Ag<sub>3</sub>In<sub>2</sub>Sn (P4/mmm), +2.25% uniaxial deformation along [100]
functional: DFT (PBEsol)
mean atomic volume: 20 Å^3/atom

ordered Zr<sub>0.5</sub>Hf<sub>0.5</sub>H (Pmm2), at the lattice parameters of ZrTiH<sub>2</sub>
functional: DFT (PBE)
average DOS within approximately ±0.4 eV of the Fermi level: 0.474 states/eV per atom